Calculated properties

With PW91, we obtain for Ga2NP(11-20) (space group P3m1) (film thickness 3.6 Å) a theoretical smallest valence-to-conduction band gap at the same k-point of 2.293 eV.
With PBEsol, we obtain for Fe2NiAl3 (space group P-3m1) a G_H of 125.0 GPa, an E_Hill of 307.1 GPa, a Γ-point frequency of the computational cell's topmost phonon branch of 377.1 cm^-1, a directionally averaged bare plasma frequency of 4.045 eV, a basal-plane Drude plasma energy ħω_p of 4.214 eV and a c-axis Drude plasma frequency of 3.683 eV.